When CaYPtGa (space group Amm2, #38) is calculated with DFT (r2SCAN), the volume is 23.6 Å³ per atom.
We ran DFT (r2SCAN) on TaNbW14 (space group Cmmm, #65) and found that its volume is 16.1 Å³ per atom.
When Ti4Ru3Al (space group Pmmm, #47) is calculated with DFT (r2SCAN), the volume is 14.7 Å³ per atom.
We ran r2SCAN+U on Rb3CuNi2F9 (space group C2/m, #12) and found that its volume is 13.7 Å³ per atom.
When LaCo2GeSi (space group I4mm) is calculated with DFT (r2SCAN), the volume is 16.8 Å³ per atom.
We ran DFT (r2SCAN) on Sc4HfIn5 (space group P4/mmm, #123) and found that its volume is 22.0 Å³ per atom.
We ran DFT (r2SCAN) on ZrTiZnAl (space group P4mm, #99) and found that its volume is 17.3 Å³ per atom.
When NbIrAl (space group P-62m) is calculated with DFT (r2SCAN), the volume is 15.6 Å³ per atom.